Computed values

compound; symmetry; method; magnetization M [μB/atom]
ZrTi2SnN; Cmcm, #63; r2SCAN; 0.0
GeSbTe3; R-3; vdW-DF-cx; 0.0